DFT results

formula  space group  functional  imaginary part of the interband dielectric function at 0.5 eV  imaginary part of the interband dielectric function at 0.75 eV  imaginary part of the interband dielectric function at 1 eV  imaginary part of the interband dielectric function at 1.25 eV  imaginary part of the interband dielectric function at 1.5 eV  imaginary part of the interband dielectric function at 2 eV
Rh5 Ru2 V1  Fmm2  r2SCAN  159  102  83  73  62  46